According to optPBE-vdW, K2LaN4Re [I-4] has a calculated minimum direct band gap of 2.121 eV. According to r2SCAN, the (100) BaP4Pd2 surface [I4/mmm] (film 10.2 angstroms in thickness) has a work function φ of 4.28 eV. At the HSE06 level, a neutral cadmium vacancy defect (Vac_Cd) (site 2 of 3) in CdS [R3m] (24 atoms per supercell) shows a calculated largest gap near EF of 1.617 eV, a calculated E_LUMO − E_HOMO of 0.000 eV, a total magnetization of the cell of 2 Bohr magnetons and a highest spin magnetic moment among all atomic sites of 0.338 Bohr magnetons. As measured, undoped CdS (hexagonal, P63mc) has a band gap of 2.42 eV. According to PBEsol, the (100) ordered Sn0.25Si0.75 surface [Pmmn] (film thickness: 12.1 Å, termination: H) has an electron affinity χ of 3.66 eV. At the HSE06 level, the (11-20) surface of Y2SSeH2 [P-3m1] (5.6 Å film) shows an electron affinity χ of 2.76 eV. According to BEEF-vdW, YAgTeS [Cmm2] (remark: doubtful) has a directionally averaged hole effective mass (harmonic mean) of 0.333 m_0. According to r2SCAN, the neutral hydrogen interstitial (H_i) in CaO6Pb2Pt [Cmmm] (30 atoms per supercell) has a maximum displacement of a host atom from its unrelaxed position of 0.028 Å. According to r2SCAN, the (101) BaIr2Sn2 surface [I4/mmm] (film 4.2 angstroms in thickness) has a density of electronic states g(E) within roughly 0.2 eV on either side of the Fermi level of 0.411 states/eV per atom.